## (111)-oriented orthorhombic AlB2Co2 surface (space group Cmmm)
RPBE results
Ead of N using RPBE: -0.62 eV

## wurtz-kesterite Cu2S4SiZn
r2SCAN+rVV10 results
crystal density: 4.08 g/cm³
energy relative to the most stable decomposition products: -18 meV/atom
cohesive energy of the solid: 4.06 eV/atom
observed: Cu2S4SiZn (orthorhombic wurtz-stannite, Pmn21): density 3.94 g/cm³ (observed)

## Zr2AlN (space group P63/mmc)
r2SCAN results
formation energy from the elements: -1.20 eV/atom

## (110)-oriented tetragonal FeIrO4 surface (space group I4_1md)
r2SCAN results
surface formation energy: 1.61 J m-2

## Gd3Al5O12 (space group Ia-3d), interstitial C
r2SCAN results
C binding energy (one added atom): -7.00 eV
effective volume of one added carbon atom: 14.0 Å^3
change in total cell magnetisation on addition of one carbon atom: 0.00 Bohr magnetons

## orthorhombic CoLa4Sn8 (space group Pmm2)
r2SCAN results
volume per atom: 28.4 Å^3/atom

## Sc3Se (space group Cmcm), (010) surface
BEEF-vdW, on RPBE's structures results
O adsorption energy (BEEF-vdW): -4.15 eV

## orthorhombic AlPd2Sr (space group Pnma)
r2SCAN results
volume per atom: 20.3 Å^3/atom

## (111)-oriented B33 AlZr surface
r2SCAN results
work function: 4.14 eV

## cubic Ag32Y31Zr (space group Im-3m)
r2SCAN results
modulus of rigidity: 31 GPa
Young modulus: 81 GPa

## rhombohedral In4P4SZn (space group R3m)
the study of doping limits (r2SCAN+rVV10, against HSE06's band edges) results
n-type Fermi-level pinning position below the conduction band edge: 0.19 eV
p-type Fermi-level pinning energy above the valence-band maximum: 0.27 eV

## orthorhombic Hf4O32PbSr23 (space group Cmmm)
r2SCAN0 results
total magnetic moment per atom: 0.00 Bohr magnetons per atom

## orthorhombic Ca8N2Sn (space group Immm)
optB86b-vdW results
calculated energy band gap: 0.00 eV

## NaGeSbO5 (space group C2/c)
r2SCAN results
modulus of rigidity: 53 GPa
Young modulus: 136 GPa

## γ2-Al8Mn5 (space group R3m)
r2SCAN results
total magnetic moment per atom: 0.28 Bohr magnetons per atom

## (10-12)-oriented trigonal FeGe3Mn4 surface (space group P-31m), slab: large
r2SCAN results
ΔE_S* (r2SCAN): -1.73 eV